First-principles data

Q: What does GFN1-xTB (tight binding) give for 3R-tungsten(IV) sulfide (R3m) (+1.2% shear strain between [11-20] and [1-100])?
A: The E(ε) − E(0) is 0.641 meV atom⁻¹ and the shear stress σs is 1.008 GPa.

Task: estimate the GFN1-xTB (tight binding) result for Al3PAs2 (I-4m2) (-1% biaxial strain in the (001) plane).
Answer: E(ε) − E(0) 1.219 meV atom⁻¹ and mean in-plane stress (negative in compression) -0.921 GPa

Q: What does r2SCAN meta-GGA give for molybdenum dinitride (P63/mmc) (+1.6% uniaxial strain along [1-100])?
A: The E(ε) − E(0) is 3.203 meV atom⁻¹ and the uniaxial tensile stress (negative in compression) is 7.064 GPa.

Task: estimate the r2SCAN meta-GGA result for Pb2Sn2SeTe3 (R3m) (-1% biaxial strain in the (0001) plane).
Answer: E(ε) − E(0) 0.886 meV atom⁻¹ and mean in-plane stress (negative in compression) -0.540 GPa

Q: What does LAK give for AlB2N3 (Imm2) (-1.5% uniaxial strain along [010], other dimensions held)?
A: The E(ε) − E(0) is 4.081 meV atom⁻¹ and the uniaxial tensile stress (negative in compression) is -10.96 GPa.

Task: estimate the r2SCAN meta-GGA result for Mg3CdTeS3 (R3m) (+1% uniaxial strain along [11-20]).
Answer: E(ε) − E(0) 0.395 meV atom⁻¹ and uniaxial tensile stress (negative in compression) 0.489 GPa

Q: What does MEAM (force field) give for AlN (F-43m) (+3.6% shear strain between [001] and [110])?
A: The E(ε) − E(0) is 4.130 meV atom⁻¹ and the shear stress σs is 3.538 GPa.

Task: estimate the DFT (PBEsol) result for In5Ga2P5As2 (R3m) (+1.5% biaxial strain in the (0001) plane).
Answer: E(ε) − E(0) 4.640 meV atom⁻¹ and mean in-plane stress (negative in compression) 1.970 GPa

Q: What does PET-OMat-S (machine-learned potential) give for CdSiBi2 (I-42d) (-2% uniaxial strain along [100])?
A: The E(ε) − E(0) is 0.954 meV atom⁻¹ and the uniaxial tensile stress (negative in compression) is -0.452 GPa.

Task: estimate the r²SCAN+rVV10 result for InAlSe2Te (Cm) (+1.6% biaxial strain in the (001) plane).
Answer: E(ε) − E(0) 4.986 meV atom⁻¹ and mean in-plane stress (negative in compression) 1.873 GPa

Q: What does DFT-LDA give for MgZn2SeTe2 (P3m1) (+2.4% uniaxial strain along [0001])?
A: The E(ε) − E(0) is 3.653 meV atom⁻¹ and the uniaxial tensile stress (negative in compression) is 1.923 GPa.

Task: estimate the rVV10 result for Bi3SbS4Br4 (P1) (+2.4% biaxial strain in the (100) plane).
Answer: E(ε) − E(0) 4.693 meV atom⁻¹ and mean in-plane stress (negative in compression) 1.045 GPa

Q: What does DFT-LDA give for Si6GeC5 (P31m) (+3% shear strain between [1-100] and [0001])?
A: The E(ε) − E(0) is 3.993 meV atom⁻¹ and the shear stress σs is 3.725 GPa.

Q: What does r²SCAN-L give for Sr4NiPtCu2P4 (Imm2) (+2% biaxial strain in the (001) plane)?
A: The E(ε) − E(0) is 6.607 meV atom⁻¹ and the mean in-plane stress (negative in compression) is 2.814 GPa.

Q: What does r2SCAN meta-GGA give for the Li-Ti-Rh-Pb compound LiTiRhPb (F-43m) (+1% uniaxial strain along [001], other dimensions held)?
A: The E(ε) − E(0) is 0.815 meV atom⁻¹ and the uniaxial tensile stress (negative in compression) is 1.611 GPa.

Task: estimate the DFT (PBEsol) result for potassium lithium iodide (K2Li3I5) (C2/m) (+3.6% shear strain between [001] and [010]).
Answer: E(ε) − E(0) 0.995 meV atom⁻¹ and shear stress σs 0.265 GPa